DFT results

compound & system & functional & distance from the Hf atom to its nearest neighbour, O (charge +2) [Å] & displacement of the Hf atom from the lattice site (charge +2) [Å] & distance from the Hf atom to its nearest neighbour, O (charge -1) [Å] & displacement of the Hf atom from the lattice site (charge -1) [Å] \\
\hline
antiferroelectric PbZrO3 & Hf atom occupying a Pb lattice site, Wyckoff site 4g, coordinated by 4 O atoms, average bond length 2.50 Å & DD-RSH-CAM & 2.06 & 0.49 & 2.00 & 0.40 \\